DFT results

When the gas-phase dissociative ionization e⁻ + FeCpH(CO) → FeCpH + CO⁺ + 2 e⁻ is calculated with PBE0-D3(BJ)//ωB97X-D3(BJ) (remark: not checked against measurements), the thermochemical threshold at 0 K is 14.87 eV.
When the gas-phase dissociative electron attachment e⁻ + Si(nPr)F2 → SiF2 + nPr⁻ is calculated with ωB97M-V//ωB97X-D3(BJ) (remark: not checked against measurements), the thermochemical threshold at 0 K is 1.54 eV.
When electron-impact dissociative attachment of NbO(OH)₂ gas forming Nb(OH)₂ and O⁻ is calculated with PBE0-D3(BJ)//ωB97X-D3(BJ) (remark: not checked against measurements), the thermochemical threshold at 0 K is 5.70 eV.
We ran r2SCAN-D4//ωB97X-D3(BJ) on the gas-phase dissociative ionization e⁻ + TiCl3(NMe2) → TiCl2(NMe2) + Cl⁺ + 2 e⁻ (remark: not checked against measurements) and found that its thermochemical threshold at 0 K is 17.41 eV.
We ran ωB97M-V//ωB97X-D3(BJ) on the gas-phase ion-pair formation e⁻ + Mg(OH)(OMe) → Mg(OH)⁺ + OCH3⁻ + e⁻ (remark: not checked against measurements) and found that its thermochemical threshold at 0 K is 9.93 eV.
We ran CCSD(T)//ωB97X-D3(BJ) on the electron-induced loss of a singly charged chlorine cation from gas-phase HfCl(NH₂) leaving neutral Hf(NH₂) and 2 free electrons (remark: not checked against measurements; the spin-orbit correction may lower a closed shell slightly too much) and found that its thermochemical threshold at 0 K is 18.13 eV.
When the gas-phase ion-pair formation e⁻ + IrCp → Ir⁻ + Cp⁺ + e⁻ is calculated with CCSD(T)//ωB97X-D3(BJ) (remark: not checked against measurements), the thermochemical threshold at 0 K is 9.77 eV.
We ran PBE0-D3(BJ)//ωB97X-D3(BJ) on the gas-phase dissociative ionization e⁻ + RuCp(allyl)(CO) → Ru(allyl)(CO)⁺ + Cp + 2 e⁻ (remark: not checked against measurements) and found that its thermochemical threshold at 0 K is 11.21 eV.
We ran B2GP-PLYP-D3(BJ)//ωB97X-D3(BJ) on the gas-phase dissociative electron attachment e⁻ + C5Me5H → C9H13⁻ (SMILES CC1=C(C)C(C)=C(C)[CH]1) + CH3 (parent molecule: pentamethylcyclopentadiene) (remark: not checked against measurements) and found that its thermochemical threshold at 0 K is 1.48 eV.
We ran CCSD(T)//ωB97X-D3(BJ) on the gas-phase dissociative ionization e⁻ + SiH3(SiMe3) → SiH2(SiMe3)⁺ + H + 2 e⁻ (remark: not checked against measurements) and found that its thermochemical threshold at 0 K is 10.85 eV.
When the gas-phase ion-pair formation e⁻ + Mo(cod)(CO)4 → Mo(cod)(CO)3⁻ + CO⁺ + e⁻ (cod: 1,5-cyclooctadiene) is calculated with B2GP-PLYP-D3(BJ)//ωB97X-D3(BJ) (remark: not checked against measurements), the thermochemical threshold at 0 K is 14.22 eV.
When the gas-phase dissociative electron attachment e⁻ + TaH → Ta + H⁻ is calculated with ωB97M-V//ωB97X-D3(BJ) (remark: not checked against measurements; a ground state's spin is unsure; an atom's spin-orbit lowering may be too small), the thermochemical threshold at 0 K is 1.57 eV.
We ran PBE0-D3(BJ)//ωB97X-D3(BJ) on the gas-phase ion-pair formation e⁻ + RuOI2 → RuI2⁺ + O⁻ + e⁻ (remark: not checked against measurements; a ground state's spin is unsure) and found that its thermochemical threshold at 0 K is 11.59 eV.
When the gas-phase dissociative ionization e⁻ + Al(vinyl)2 → Al(vinyl)⁺ + C2H3 + 2 e⁻ is calculated with CCSD(T)//ωB97X-D3(BJ) (remark: not checked against measurements), the thermochemical threshold at 0 K is 10.12 eV.
When the electron-induced loss of a singly charged bromine cation from gas-phase PHBr₂ leaving neutral PHBr and 2 free electrons is calculated with r2SCAN-D4//ωB97X-D3(BJ) (remark: not checked against measurements), the thermochemical threshold at 0 K is 14.48 eV.
When the gas-phase ion-pair dissociation e⁻ + SiH₂F₂ → SiH₂F⁺ + F⁻ + e⁻ is calculated with B2GP-PLYP-D3(BJ)//ωB97X-D3(BJ) (remark: not checked against measurements), the thermochemical threshold at 0 K is 11.44 eV.